{"compound": "Ca₄Cu₃NiV₄O₁₆(OH)₄", "space_group": "P-1, #2", "method": "DFT (r2SCAN)", "volume [Å³/atom]": 11}